First-principles data

Q: What does DFT (LDA) give for the (11-20) surface of trigonal Cs4RhCuC4 (space group P-3m1, #164) (film thickness 5.6 Å) (remark: doubtful)?
A: The calculated band gap is 0.97 eV.

Q: What does DFT (LDA) give for trigonal In2GaSeS3 (space group P3m1, #156)?
A: The density of states within about 0.4 eV of the Fermi level is 0.387 states/eV per atom.

Q: What does DFT (r2SCAN) give for the (010) surface of TiGeSi (space group Fdd2) (6.5 Å film)?
A: The surface energy is 1.86 J/m².

Task: estimate the PET-MAD-S 1.6 (machine-learned potential) result for tetragonal CsNaPdI2Br4 (space group I-4m2, #119) (remark: doubtful: the cell and its end members may not have kept one structure).
Answer: energy of mixing from Cs2PdI2Br4 and Na2PdI2Br4 in the I4/mmm structure 9.676 meV/atom

Task: estimate the PBE+D3(BJ) result for monoclinic HfZrTa2Te8 (space group P2/m, #10).
Answer: mean distance from Ta to its 6 nearest neighbours 2.805 Å

Q: What does PBE0@PBE give for the (11-20) surface of rhombohedral Zn2STe (space group R3m, #160) (film thickness 4.0 Å)?
A: The calculated smallest direct gap is 4.359 eV.

Q: What does DFT-PBEsol give for a neutral Hf-on-Ti antisite in Ti2HfCN2 (space group I4/mmm) (30-atom cell)?
A: The mean outward shift of the defect site's first shell of neighbours is 0.036 Å and the largest shift of a host atom is 0.059 Å.

Q: What does WC give for an isolated sheet of rhombohedral GeSb2SeTe3 (space group R3m, #160) (2 ML) (remark: doubtful)?
A: The work function is 4.00 eV.

Task: estimate the hybrid DFT (HSE06) result for the (100) surface of Nb2AsP (space group Pmm2) (11.8 Å film).
Answer: calculated band gap 0.00 eV

Q: What does DFT-PBE give for a neutral Pt antisite on the Ga site in FeSi-type PtGa (32-atom supercell)?
A: The mean outward shift of the defect site's first shell of neighbours is 0.126 Å and the largest shift of a host atom is 0.176 Å.

Q: What does vdW-DF-C09 give for a Fe-for-Cu substitution in θ-CuGa2 (space group P4/mmm, #123) (1 of 8 replaced) (remark: doubtful: it includes the strain energy of another functional's geometry)?
A: The substitution energy is -0.11 eV.

Task: estimate the WC result for the (010) surface of LaYO3 (space group P21/m) (7.5 Å film).
Answer: calculated band gap 3.44 eV

Q: What does PET-MAD-S 1.6 (machine-learned potential) give for a neutral Al antisite on the Ga site (4-fold site) in trigonal GaAlNAs (space group P3m1, #156) (32-atom cell, chemical potentials of the pure elements)?
A: The defect formation energy is -1.54 eV.

Task: estimate the MACE-MPA-0 (machine-learned potential) result for a neutral La antisite on the Gd site in trigonal lanthanum gadolinium oxide (LaGdO3) (space group P3m1, #156) (referenced to the elemental phases, 30 atoms per supercell, biaxial ε∥ = +1% in (0001)).
Answer: defect formation energy -0.14 eV

Task: estimate the DFT (r2SCAN) result for the (3 1 1) surface of cubic PdAl2 (space group Fm-3m, #225) (film thickness 5.3 Å).
Answer: mean distance to the nearest neighbour 2.476 Å, distance between the film's outermost nuclei 4.153 Å and shortest distance between two atoms 2.442 Å

Q: What does DFT-PBEsol give for a neutral vacancy on the Rh sublattice in rhombohedral RhPt (space group R-3m, #166) (32-atom supercell)?
A: The density of states within about 0.4 eV of the Fermi level is 1.552 states/eV per atom.

Task: estimate the DFT (LDA) result for Si3CGe2 (space group I-4m2).
Answer: density of states within about 0.4 eV of the Fermi level 0.130 states/eV per atom

Task: estimate the AM05 result for cubic Ti4C3N (space group Pm-3m, #221).
Answer: transverse speed of sound in a polycrystal 6.345 km/s and elastic Debye temperature 977.7 K

Q: What does DFT-PBE give for S substituting for Cl in LuBi2O4Cl (space group P4/mmm) (1 in 4)?
A: The lattice constant a is 3.848 Å, the lattice constant c is 8.968 Å, the mean distance from the doped site to its 20 nearest neighbours is 3.592 Å and the change in volume per atom is -1.153 %.

Q: What does PBE+D3(BJ) give for a Pb-for-In substitution (site 4 of 4) in monoclinic In4Se3S (space group C2/m, #12) (12.5% Pb doping)?
A: The lattice constant a is 34.11 Å, the lattice constant b is 4.012 Å, the lattice constant c is 7.010 Å, the mean distance from the doped site to its 4 nearest neighbours is 2.848 Å and the change in volume per atom is 2.372 %.

Q: What does PET-OMAD-S+D3(BJ) (machine-learned potential) give for monoclinic AgAlSSe (space group Cc, #9)?
A: The bulk modulus is 57 GPa.

Task: estimate the DFT-PBE result for a Nb-for-Zr substitution (site 2 of 2) in tetragonal HfZr3O8 (space group P-4m2, #115) (1 of 12 replaced).
Answer: substitution energy 3.27 eV

Q: What does MEAM (force field) give for rhombohedral CoAl4 (space group R-3m, #166)?
A: The lowest optical phonon at the zone centre (negative if imaginary) is 104.0 cm⁻¹.

Task: estimate the PBE+D3(BJ) result for a sheet of W2Mo2S5Se3 (space group Cm) (2 layers).
Answer: cleavage energy 0.57 J/m²

Q: What does DFT-PBEsol give for the (11-20) surface of trigonal CoNiCu2Al6 (space group P3m1, #156) (film thickness 8.1 Å)?
A: The mean distance to the nearest neighbour is 2.391 Å, the distance between the film's outermost nuclei is 6.212 Å and the shortest distance between two atoms is 2.301 Å.

Q: What does LDA+U give for the (1 0 0) surface of tetragonal Cd2ZnTe3 (space group I-4m2, #119) (film thickness 9.0 Å)?
A: The calculated band gap is 1.47 eV.

Task: estimate the DFT-PBEsol result for the (0 1 0) surface of monoclinic HfTiN2 (space group C2/m, #12) (film thickness 9.3 Å).
Answer: mean distance to the nearest neighbour 2.081 Å, distance between the film's outermost nuclei 7.619 Å and shortest distance between two atoms 2.003 Å

Q: What does DFT-PBEsol give for monoclinic nickel diarsenide (NiAs2) (space group C2/c, #15)?
A: The lattice constant a is 6.597 Å, the lattice constant b is 5.924 Å, the lattice constant c is 5.935 Å, the density is 6.767 g/cm³, the mean distance to the nearest neighbour is 2.284 Å and the β of the conventional cell is 118.1 °.
Experimentally, NiAs2 (rammelsbergite, Pnnm) has a density of 7.1 g/cm³ (specific gravity).

Q: What does PBE+D3(BJ) give for Li3GaAl2O6 (space group C2/m)?
A: The volume is 8.4 Å³ per atom.

Task: estimate the AM05 result for an O-for-N substitution (next to 3 Mo and 3 W) in hexagonal WMo3N4 (space group P-6m2, #187) (1 of 16 replaced).
Answer: density of states within about 0.4 eV of the Fermi level 0.425 states/eV per atom

Q: What does DFT-PBE give for the (110) surface of B2 NiAl (space group Pm-3m) (18.4 Å film)?
A: The mean distance to the nearest neighbour is 2.483 Å, the distance between the film's outermost nuclei is 16.52 Å and the shortest distance between two atoms is 2.419 Å.

Q: What does optB88-vdW give for Cl substituting for Te in ZnTe (space group R3m) (under +2% of biaxial strain in the (111) plane, 6.25% Cl) (remark: doubtful)?
A: The calculated widest gap near the Fermi level is 0.689 eV and the calculated gap between filled and empty levels is 0.000 eV.
In the lab, undoped ZnTe (F-43m) shows a band gap of 2.26 eV (298 K).